Simulation summary

With PBE, we obtain for Cl6SnZn in R-3, no. 148 a shear modulus (Hill average) of 14.00 GPa, a Young's modulus (Hill average) of 35.12 GPa, an elastic constant C11 of 36.16 GPa, an elastic constant C12 of 9.68 GPa and an elastic constant C13 of 18.46 GPa.